Simulation summary

At the r2SCAN-D4//rev-vdW-DF2 level, solid Tl(Me)3 (molecular crystal, space group P-1) (remark: the same calculation in rev-vdW-DF2 missed its lab check on differences between like compounds) shows a ΔE_sub (static, no vibrations) of 68.9 kJ/mol, a solid-to-gas enthalpy change at 298 K of 61.5 kJ/mol and a DFT-D4 dispersion term in the electronic sublimation energy of 28.0 kJ/mol.
According to r2SCAN+rVV10//rev-vdW-DF2, the sublimation 1/2 Al2(C6H12NO)2(Me)4(s) → AlC8H18NO(g) (C6H12NO has SMILES CC([O-])=NC(C)(C)C) (molecular crystal, space group C2) (remark: the same calculation in rev-vdW-DF2 missed its lab check on differences between like compounds) has a ΔE_sub (static, no vibrations) of 107.0 kJ/mol and a solid-to-gas enthalpy change at 298 K of 102.0 kJ/mol.
According to r2SCAN+rVV10//rev-vdW-DF2, solid Al2(C8H5F3NO)2(OtBu)4 (C8H5F3NO has SMILES [O-]C(=Cc1ccccn1)C(F)(F)F) (molecular crystal, space group P21/c, 4 formula units per primitive cell) (remark: the same calculation in rev-vdW-DF2 missed its lab check on differences between like compounds) has a ΔE_sub (static, no vibrations) of 178.1 kJ/mol and a molar enthalpy of sublimation at T = 298 K, taken as the electronic sublimation energy minus 2RT of 173.1 kJ/mol.
At the r2SCAN-D4//rev-vdW-DF2 level, solid Nb(acac)(OMe)2Cl2 (molecular crystal, space group P21/c, 4 formula units per primitive cell) (remark: the same calculation in rev-vdW-DF2 missed its lab check on differences between like compounds) shows a ΔE_sub (static, no vibrations) of 105.6 kJ/mol, a molar enthalpy of sublimation at T = 298 K, taken as the electronic sublimation energy minus 2RT of 100.7 kJ/mol and a DFT-D4 dispersion term in the electronic sublimation energy of 52.6 kJ/mol.
According to r2SCAN-D4//rev-vdW-DF2, the sublimation 1/2 In2(mmp)2(Me)4(s) → InC7H17O2(g) (molecular crystal, space group P21/c, 2 formula units per primitive cell) (remark: the same calculation in rev-vdW-DF2 missed its lab check on differences between like compounds) has a ΔE_sub (static, no vibrations) of 145.2 kJ/mol and a molar enthalpy of sublimation at T = 298 K, taken as the electronic sublimation energy minus 2RT of 140.3 kJ/mol.
At the PBE0-D4//rev-vdW-DF2 level, solid Ta(C5Me5)(C7H7) (C7H7 has SMILES C1=CC=C[CH-]C=C1) (molecular crystal, space group Pnma, 4 formula units per primitive cell, an ordered model of a disordered crystal) (remark: the same calculation in rev-vdW-DF2 missed its lab check on differences between like compounds) shows a ΔE_sub (static, no vibrations) of 95.1 kJ/mol, a molar enthalpy of sublimation at T = 298 K, taken as the electronic sublimation energy minus 2RT of 90.1 kJ/mol and a DFT-D4 dispersion term in the electronic sublimation energy of 104.7 kJ/mol.
According to r2SCAN+rVV10//rev-vdW-DF2, solid Ti(C5Me5)2(NH2) (molecular crystal, space group P21/c, 4 formula units per primitive cell) (remark: the same calculation in rev-vdW-DF2 missed its lab check on differences between like compounds) has a ΔE_sub (static, no vibrations) of 123.6 kJ/mol and a molar enthalpy of sublimation at T = 298 K, taken as the electronic sublimation energy minus 2RT of 118.6 kJ/mol.
At the r2SCAN+rVV10//rev-vdW-DF2 level, solid Ru(C5Me5)(CO)2Cl (molecular crystal, space group P21/c, 4 formula units per primitive cell) (remark: the same calculation in rev-vdW-DF2 missed its lab check on differences between like compounds) shows a ΔE_sub (static, no vibrations) of 122.6 kJ/mol and a molar enthalpy of sublimation at T = 298 K, taken as the electronic sublimation energy minus 2RT of 117.7 kJ/mol.
At the r2SCAN-D4//rev-vdW-DF2 level, solid Sn(tBu)Cl3 (molecular crystal, space group P21/m, 2 formula units per primitive cell) (remark: the same calculation in rev-vdW-DF2 missed its lab check on differences between like compounds) shows a ΔE_sub (static, no vibrations) of 76.6 kJ/mol, a solid-to-gas enthalpy change at 298 K of 72.2 kJ/mol and a DFT-D4 dispersion term in the electronic sublimation energy of 42.0 kJ/mol.
At the rev-vdW-DF2 level, the sublimation of Mo2Cl10 (molecular crystal, space group P-1, 1 formula unit per primitive cell) (remark: this method missed its lab check on differences between like compounds; the crystal has an imaginary mode; the crystal's electronic state is unsure; this functional's sublimation energies depend on the pseudopotentials) shows a ΔE_sub (static, no vibrations) of 143.1 kJ/mol, a solid-to-gas enthalpy change at 298 K of 138.5 kJ/mol, an E(unrelaxed isolated molecule) − E(crystal per molecule) of 145.7 kJ/mol and an energy change on relaxing an isolated molecule from its crystal geometry of -2.7 kJ/mol.
According to PBE0-D4//rev-vdW-DF2, the sublimation Zn2(C14H25N2Si)2(Me)2(s) → Zn2(C14H25N2Si)2(Me)2(g) (C14H25N2Si has SMILES CC(C)C(C)(C)[Si](C)(C)[N-]Cc1ccccn1) (molecular crystal, space group P21/c, 2 formula units per primitive cell) (remark: the same calculation in rev-vdW-DF2 missed its lab check on differences between like compounds) has a ΔE_sub (static, no vibrations) of 170.5 kJ/mol, a molar enthalpy of sublimation at T = 298 K, taken as the electronic sublimation energy minus 2RT of 165.5 kJ/mol and a DFT-D4 dispersion term in the electronic sublimation energy of 203.9 kJ/mol.
At the r2SCAN-D4//rev-vdW-DF2 level, solid Hf(C6H10NO2)2(OtBu)2 (C6H10NO2 has SMILES CC([O-])=CC(=O)N(C)C) (molecular crystal, space group C2/c, 2 formula units per primitive cell, hypothetical packing copied from the Ti analogue) (remark: the same calculation in rev-vdW-DF2 missed its lab check on differences between like compounds) shows a ΔE_sub (static, no vibrations) of 141.9 kJ/mol, a molar enthalpy of sublimation at T = 298 K, taken as the electronic sublimation energy minus 2RT of 137.0 kJ/mol and a DFT-D4 dispersion term in the electronic sublimation energy of 86.6 kJ/mol.
According to rev-vdW-DF2, solid C7H12Cl3N3Si (SMILES Cl[Si-]1(Cl)(Cl)N2CCC[N+]3=C2N1CCC3) (molecular crystal, space group P21/c, 4 formula units per primitive cell) (remark: this method missed its lab check on differences between like compounds; this functional's sublimation energies depend on the pseudopotentials) has a ΔE_sub (static, no vibrations) of 135.0 kJ/mol, a molar enthalpy of sublimation at T = 298 K, taken as the electronic sublimation energy minus 2RT of 130.0 kJ/mol, an E(unrelaxed isolated molecule) − E(crystal per molecule) of 147.2 kJ/mol and an energy change on relaxing an isolated molecule from its crystal geometry of -12.3 kJ/mol.
According to r2SCAN-D4//rev-vdW-DF2, solid In(C9H19N)(C3HF6O)3 (C9H19N has SMILES CC1(C)CCCC(C)(C)N1, C3HF6O has SMILES [O-]C(C(F)(F)F)C(F)(F)F) (molecular crystal, space group P21/c, 4 formula units per primitive cell) (remark: the same calculation in rev-vdW-DF2 missed its lab check on differences between like compounds) has a ΔE_sub (static, no vibrations) of 131.0 kJ/mol, a solid-to-gas enthalpy change at 298 K of 126.0 kJ/mol and a DFT-D4 dispersion term in the electronic sublimation energy of 75.2 kJ/mol.
According to PBE0-D4//rev-vdW-DF2, solid Nb(C8H9S)5 (C8H9S has SMILES Cc1cccc(C)c1[S-]) (molecular crystal, space group P-1, 2 formula units per primitive cell) (remark: the same calculation in rev-vdW-DF2 missed its lab check on differences between like compounds) has a ΔE_sub (static, no vibrations) of 203.1 kJ/mol, a molar enthalpy of sublimation at T = 298 K, taken as the electronic sublimation energy minus 2RT of 198.1 kJ/mol and a DFT-D4 dispersion term in the electronic sublimation energy of 248.0 kJ/mol.
According to PBE0-D4//rev-vdW-DF2, solid Ga(C3H9As)Cl3 (C3H9As has SMILES C[As](C)C) (molecular crystal, space group P21/m, 2 formula units per primitive cell) (remark: the same calculation in rev-vdW-DF2 missed its lab check on differences between like compounds) has a ΔE_sub (static, no vibrations) of 123.2 kJ/mol, a solid-to-gas enthalpy change at 298 K of 117.8 kJ/mol and a DFT-D4 dispersion term in the electronic sublimation energy of 91.3 kJ/mol.
According to r2SCAN-D4//rev-vdW-DF2, crystalline Ru3(CO)10(NO)2 (molecular crystal, space group P21/c, 4 formula units per primitive cell) (remark: the same calculation in rev-vdW-DF2 missed its lab check on differences between like compounds; the crystal wasn't fully relaxed) has a ΔE_sub (static, no vibrations) of 107.9 kJ/mol, a molar enthalpy of sublimation at T = 298 K, taken as the electronic sublimation energy minus 2RT of 102.9 kJ/mol and a DFT-D4 dispersion term in the electronic sublimation energy of 72.7 kJ/mol.
According to r2SCAN-D4//rev-vdW-DF2, solid Ru(cod)(C7H7F) (C7H7F has SMILES Cc1ccc(F)cc1) (molecular crystal, space group P21/c, 4 formula units per primitive cell, an ordered model of a disordered crystal) (remark: the same calculation in rev-vdW-DF2 missed its lab check on differences between like compounds) has a ΔE_sub (static, no vibrations) of 101.7 kJ/mol, a molar enthalpy of sublimation at T = 298 K, taken as the electronic sublimation energy minus 2RT of 96.8 kJ/mol and a DFT-D4 dispersion term in the electronic sublimation energy of 65.6 kJ/mol.
At the r2SCAN+rVV10//rev-vdW-DF2 level, solid Cu(C13H25N2)(C8H18Si2) (C13H25N2 has SMILES CC(=CC(C)=NCC(C)C)[N-]CC(C)C, C8H18Si2 has SMILES C[Si](C)(C)C#C[Si](C)(C)C) (molecular crystal, space group P-1, 2 formula units per primitive cell) (remark: the same calculation in rev-vdW-DF2 missed its lab check on differences between like compounds) shows a ΔE_sub (static, no vibrations) of 146.0 kJ/mol and a solid-to-gas enthalpy change at 298 K of 142.3 kJ/mol.
According to r2SCAN+rVV10//rev-vdW-DF2, the sublimation Al2(OSiMe3)2H4(s) → Al2(OSiMe3)2H4(g) (molecular crystal, space group C2/c, 2 formula units per primitive cell) (remark: the same calculation in rev-vdW-DF2 missed its lab check on differences between like compounds) has a ΔE_sub (static, no vibrations) of 126.4 kJ/mol and a molar enthalpy of sublimation at T = 298 K, taken as the electronic sublimation energy minus 2RT of 121.5 kJ/mol.
At the PBE0-D4//rev-vdW-DF2 level, the sublimation Al2(C8H15N2)2(Et)4(s) → Al2(C8H15N2)2(Et)4(g) (C8H15N2 has SMILES CCC(C)N=C1CCC[N-]1) (molecular crystal, space group P21/c, 2 formula units per primitive cell) (remark: the same calculation in rev-vdW-DF2 missed its lab check on differences between like compounds) shows a ΔE_sub (static, no vibrations) of 134.1 kJ/mol, a molar enthalpy of sublimation at T = 298 K, taken as the electronic sublimation energy minus 2RT of 129.1 kJ/mol and a DFT-D4 dispersion term in the electronic sublimation energy of 156.5 kJ/mol.
At the PBE0-D4//rev-vdW-DF2 level, Co(acac)3 in the solid state (molecular crystal, space group P21/c, 4 formula units per primitive cell) (remark: the same calculation in rev-vdW-DF2 missed its lab check on differences between like compounds) shows a ΔE_sub (static, no vibrations) of 129.7 kJ/mol, a solid-to-gas enthalpy change at 298 K of 123.1 kJ/mol and a DFT-D4 dispersion term in the electronic sublimation energy of 136.5 kJ/mol.
According to r2SCAN+rVV10//rev-vdW-DF2, the sublimation Zr2(C6H18N4Si)2(NMe2)4(s) → Zr2(C6H18N4Si)2(NMe2)4(g) (C6H18N4Si has SMILES CN(C)[Si]([N-2])(N(C)C)N(C)C) (molecular crystal, space group C2/c, 2 formula units per primitive cell) (remark: the same calculation in rev-vdW-DF2 missed its lab check on differences between like compounds) has a ΔE_sub (static, no vibrations) of 183.8 kJ/mol and a solid-to-gas enthalpy change at 298 K of 181.4 kJ/mol.
At the r2SCAN-D4//rev-vdW-DF2 level, crystalline SiF4 (molecular crystal, space group I-43m, 1 formula unit per primitive cell, hypothetical packing copied from the Ge analogue) (remark: the same calculation in rev-vdW-DF2 missed its lab check on differences between like compounds) shows a ΔE_sub (static, no vibrations) of 40.5 kJ/mol, a solid-to-gas enthalpy change at 298 K of 35.7 kJ/mol and a DFT-D4 dispersion term in the electronic sublimation energy of 15.9 kJ/mol.
According to rev-vdW-DF2, the sublimation ZnCl2(s) → ZnCl2(g) (layered structure, space group P42/nmc, 2 formula units per primitive cell) (remark: this method missed its lab check on differences between like compounds; this functional's sublimation energies depend on the pseudopotentials) has a ΔE_sub (static, no vibrations) of 132.2 kJ/mol and a solid-to-gas enthalpy change at 298 K of 128.7 kJ/mol.
According to r2SCAN-D4//rev-vdW-DF2, the sublimation Ga2(OtBu)2(Me)2Cl2(s) → Ga2(OtBu)2(Me)2Cl2(g) (molecular crystal, space group P21/c, 2 formula units per primitive cell) (remark: the same calculation in rev-vdW-DF2 missed its lab check on differences between like compounds) has a ΔE_sub (static, no vibrations) of 96.5 kJ/mol, a molar enthalpy of sublimation at T = 298 K, taken as the electronic sublimation energy minus 2RT of 91.6 kJ/mol and a DFT-D4 dispersion term in the electronic sublimation energy of 59.6 kJ/mol.
According to rev-vdW-DF2, solid Co(acac)(tfac)2 (molecular crystal, space group P212121, 4 formula units per primitive cell) (remark: this method missed its lab check on differences between like compounds; this functional's sublimation energies depend on the pseudopotentials) has a ΔE_sub (static, no vibrations) of 132.1 kJ/mol, a molar enthalpy of sublimation at T = 298 K, taken as the electronic sublimation energy minus 2RT of 127.2 kJ/mol, an E(unrelaxed isolated molecule) − E(crystal per molecule) of 138.6 kJ/mol and an energy change on relaxing an isolated molecule from its crystal geometry of -6.5 kJ/mol.
According to r2SCAN+rVV10//rev-vdW-DF2, the sublimation Rh2(C3H3N2)2(CO)4(s) → Rh2(C3H3N2)2(CO)4(g) (C3H3N2 has SMILES c1cn[n-]c1) (molecular crystal, space group Pnma, 4 formula units per primitive cell) (remark: the same calculation in rev-vdW-DF2 missed its lab check on differences between like compounds) has a ΔE_sub (static, no vibrations) of 123.3 kJ/mol and a molar enthalpy of sublimation at T = 298 K, taken as the electronic sublimation energy minus 2RT of 118.4 kJ/mol.
According to r2SCAN+rVV10//rev-vdW-DF2, the sublimation Al2(C4H10NO)2(Me)4(s) → Al2(C4H10NO)2(Me)4(g) (C4H10NO has SMILES CNCCC[O-]) (molecular crystal, space group P21/c, 2 formula units per primitive cell) (remark: the same calculation in rev-vdW-DF2 missed its lab check on differences between like compounds) has a ΔE_sub (static, no vibrations) of 140.6 kJ/mol and a solid-to-gas enthalpy change at 298 K of 134.9 kJ/mol.
According to r2SCAN+rVV10//rev-vdW-DF2, solid Co(C8H8)(C5H5) (C8H8 has SMILES C1=CC=CC=CC=C1) (molecular crystal, space group P21/c, 4 formula units per primitive cell) (remark: the same calculation in rev-vdW-DF2 missed its lab check on differences between like compounds) has a ΔE_sub (static, no vibrations) of 102.6 kJ/mol and a molar enthalpy of sublimation at T = 298 K, taken as the electronic sublimation energy minus 2RT of 97.6 kJ/mol.
At the r2SCAN-D4//rev-vdW-DF2 level, crystalline Re(C5H5)(CO)3 (molecular crystal, space group P21/c, 4 formula units per primitive cell, hypothetical packing copied from the Mn analogue) (remark: the same calculation in rev-vdW-DF2 missed its lab check on differences between like compounds) shows a ΔE_sub (static, no vibrations) of 87.9 kJ/mol, a solid-to-gas enthalpy change at 298 K of 81.4 kJ/mol and a DFT-D4 dispersion term in the electronic sublimation energy of 45.3 kJ/mol.
At the r2SCAN+rVV10//rev-vdW-DF2 level, solid Hf(C14H20NSi2)(NMe2) (C14H20NSi2 has SMILES C[Si](C)([N-][Si](C)(C)[c-]1cccc1)[c-]1cccc1) (molecular crystal, space group P21/c, 4 formula units per primitive cell, hypothetical packing copied from the Zr analogue) (remark: the same calculation in rev-vdW-DF2 missed its lab check on differences between like compounds) shows a ΔE_sub (static, no vibrations) of 122.7 kJ/mol and a molar enthalpy of sublimation at T = 298 K, taken as the electronic sublimation energy minus 2RT of 117.8 kJ/mol.